DFT results

When a surface Rh atom (bonded to H and 9 Rh; level with the adsorbate-free surface's top heavy atom; one of 2 alike) beside the adsorbed product of the step NMe2* → MeN=CH2* + H* (earlier: NMe2 is adsorbed alone) on bare Rh(111) slab (adsorbate coverage of 1.01 per nm²) is calculated with r²SCAN+rVV10 (remark: the product may have lower forms), the bond length Rh-H is 1.86 Å, the shortest bond length Rh-Rh is 2.63 Å and the longest bond length Rh-Rh is 2.74 Å.